Simulation summary

barium platinum silicide BaPt₄Si₄, (100)-oriented film, thickness ≈ 13 Å, indices referred to the ordered cell, Ir substituted for the outermost Pt
functional: DFT (PBEsol)
remark: doubtful
electronic DOS in a window of about ±0.2 eV centered on the Fermi energy: 0.338 states/eV per atom